According to DFT (r2SCAN), Sc4RhSn4 (space group C2/m, monoclinic) has a volume per atom of 22.4 A^3/atom.